{"compound": "amorphous Si3N4 with 4.3 NH2 and 4.3 NH per nm²", "system": "reaction W(CO)6 → W(CO)5* + CO, 1.16 nm² cell, gas at 10 Pa", "method": "transition-state theory on r2SCAN+rVV10", "remark": "this method missed its lab check on sticking probabilities; its edge-sharing tetrahedra may be unusually reactive; one patch of a glass that a learned potential made; the slab has a lower form; with estimated vibrations", "log₁₀ of the net reaction rate per surface site (s⁻¹) at 150 °C, side reactions ignored": -9.9, "log₁₀ of the net reaction rate per surface site (s⁻¹) at 250 °C, side reactions ignored": -8.1, "log₁₀ of the net reaction rate per surface site (s⁻¹) at 350 °C, side reactions ignored": -6.9, "log₁₀ of the net reaction rate per surface site (s⁻¹) at 450 °C, side reactions ignored": -6.0}
{"compound": "methylated amorphous SiO2 with 2.8 × 10¹⁴ Si-CH3/cm² and 1.4 × 10¹⁴ OH/cm² (SiOCH model)", "system": "reaction O-H* + CoCp(CO)2 → O-Co(CO)2* + CpH (CoCp(CO)2 = dicarbonyl(cyclopentadienyl)cobalt) at a full inhibitor layer of bis(dimethylamino)dimethylsilane (bound by SiMe2(NMe2)2 + H* → SiC4H12N* + C2H7N; 0.7 per nm²), 1.45 nm² cell, gas at 10 Pa", "method": "transition-state theory on HSE06-D3(BJ)//r2SCAN+rVV10", "remark": "not checked against measurements; one patch of a glass that a learned potential made; the slab may have a lower form; with estimated vibrations", "log₁₀ of the net reaction rate per surface site (s⁻¹) at 150 °C, side reactions ignored": -19.0, "log₁₀ of the net reaction rate per surface site (s⁻¹) at 250 °C, side reactions ignored": -15.3, "log₁₀ of the net reaction rate per surface site (s⁻¹) at 350 °C, side reactions ignored": -13.0}